Computed values

| formula | symmetry | case | theory | remark | conduction-band effective mass [m0] |
|---|---|---|---|---|---|
| monoclinic ordered LiTe0.5S1.5 | No. 9 | - | PBEsol | doubtful | 0.46 |
| orthorhombic RbNaAuBi | No. 40 | - | r²SCAN | doubtful: two programs disagree under PBEsol | 0.37 |
| trigonal CaBiAsO6 | No. 149 | - | LDA | - | 0.42 |
| monoclinic Cs2TeBr3Cl3 | No. 8 | - | r²SCAN | doubtful | 0.56 |
| monoclinic Ti3S2O4 | No. 12 | - | HSE06+D3(BJ) | doubtful | 1.68 |
| rhombohedral Sn3H12GaN | No. 160 | - | rVV10 | - | 0.46 |
| tetragonal AuCuIn2S4 | No. 82 | - | HSE06 | - | 0.11 |
| tetragonal B2NP | No. 115 | +2.4% biaxial strain in the (001) plane, other dimensions held | GFN1-xTB (tight binding) | - | 0.99 |
| monoclinic Sn4F4I3Br | No. 8 | - | rVV10 | - | 0.43 |
| Sb2OSTe | C2/m | - | HSE06+D3(BJ) | - | 0.27 |
| cubic K2TaBiO6 | No. 225 | - | MS1 | - | 0.24 |
| orthorhombic B5P2As2Sb | No. 44 | - | r²SCAN | - | 0.30 |
| ZnHgS2 | Pmn21 | - | r²SCAN | - | 0.13 |
| rhombohedral ordered Sc0.5In0.25Al0.25N | No. 166 | - | r²SCAN | - | 0.55 |
| LiZrRhSn | F-43m | - | LDA (VWN) | - | 2.89 |
| orthorhombic Ba3SSe2 | No. 71 | - | r²SCAN-L | doubtful | 0.45 |